DFT results

When rock-salt YBi(1 1 0) surface (Fm-3m) (d_slab = 8.8 Å) is calculated with DFT (LDA) (remark: doubtful: it includes the strain energy of another functional's geometry), the surface energy is 1.12 J/m2.